{"formula": "CaYMgAl", "sg": "F-43m", "xc": "r2SCAN", "mean Bader atomic volume of calcium [Å³]": 15.2, "mean Bader atomic volume of yttrium [Å³]": 21.8, "mean Bader atomic volume of magnesium [Å³]": 23.8, "mean Bader atomic volume of aluminum [Å³]": 43.9}